Simulation summary

crystal, symmetry, case, theory, calculated band-gap energy [eV]
MgBeSi2As4, I-4, -3% biaxial strain in the (001) plane, mBEEF, 1.6